ZrTiAl in P63/mmc by r²SCAN → shear modulus 68 GPa, Young's modulus 170 GPa
Zr3SiO in Cmcm by r²SCAN → shear modulus 93 GPa, Young's modulus 233 GPa
Mg3Pt in P6_3/mmc by r²SCAN → shear modulus 26 GPa, Young's modulus 70 GPa
BaWO4 in P2_1/c by r²SCAN → shear modulus 33 GPa, Young's modulus 84 GPa
Sr2La8Si5CO26 in P1 by r²SCAN → shear modulus 56 GPa, Young's modulus 146 GPa
MoAg8Ge7Si8P24 in Cm by r²SCAN → shear modulus 42 GPa, Young's modulus 108 GPa
Pd4SnSb in Pnma by r²SCAN → shear modulus 40 GPa, Young's modulus 109 GPa
AcIr2 in Fd-3m by r²SCAN → shear modulus 61 GPa, Young's modulus 163 GPa
ZnNi7Al16O32 in Cm by r²SCAN+U → shear modulus 60 GPa, Young's modulus 163 GPa
La2Te4O11 in C2/c by r²SCAN → shear modulus 31 GPa, Young's modulus 77 GPa
Hf36MoSn18P17 in P-3m1 by r²SCAN → shear modulus 29 GPa, Young's modulus 80 GPa
alpha-NaAlO2 by r²SCAN+rVV10 → shear modulus 110 GPa, Young's modulus 267 GPa
TaNi9Sb2 in P4/mmm by r²SCAN → shear modulus 84 GPa, Young's modulus 221 GPa
Sr3Ag2Ga9 in Immm by r²SCAN → shear modulus 38 GPa, Young's modulus 93 GPa
TiGe in Pnma by LDA → shear modulus 86 GPa, Young's modulus 216 GPa
CaAg6Ga2 in P4/mmm by r²SCAN → shear modulus 25 GPa, Young's modulus 69 GPa
ordered GaAs0.25P0.75 in P-43m by r²SCAN → shear modulus 55 GPa, Young's modulus 136 GPa
Ba2PbOsO6 in C2/m by r²SCAN → shear modulus 23 GPa, Young's modulus 63 GPa
Sr3N2 in Ia-3 by r²SCAN → shear modulus 24 GPa, Young's modulus 62 GPa
SrZrTe3 in Pnma by r²SCAN+rVV10 → shear modulus 21 GPa, Young's modulus 53 GPa
Hf7WO16 in P1 by r²SCAN → shear modulus 119 GPa, Young's modulus 305 GPa
FeCo5 in P-3m1 by r²SCAN+rVV10 → shear modulus 112 GPa, Young's modulus 286 GPa
W2B in Cmcm by r²SCAN → shear modulus 197 GPa, Young's modulus 496 GPa
Mn3CoSi4 in R3 by PBEsol → shear modulus 144 GPa, Young's modulus 356 GPa
WOs3 in P6_3/mmc by r²SCAN+rVV10 → shear modulus 240 GPa, Young's modulus 601 GPa
L12 TiZn3 by r²SCAN → shear modulus 45 GPa, Young's modulus 119 GPa
Ru5Ir in P-62m by r²SCAN → shear modulus 207 GPa, Young's modulus 519 GPa
La5Mo2O12 in C2 by r²SCAN+U → shear modulus 51 GPa, Young's modulus 135 GPa
HP-Bi2O3 by r²SCAN → shear modulus 33 GPa, Young's modulus 78 GPa [lab value: Bi2O3 (β (tetragonal)): Young's modulus 90 GPa (490 nm film on fused quartz, (021) oriented, nanoindentation)]
MnPd5 in P-62m by r²SCAN → shear modulus 52 GPa, Young's modulus 142 GPa
Nb5Si3 in I4/mcm by r²SCAN+rVV10 → shear modulus 137 GPa, Young's modulus 338 GPa [lab value: Young's modulus 330 GPa]
Tb2Ni2Al in Immm by r²SCAN → shear modulus 37 GPa, Young's modulus 99 GPa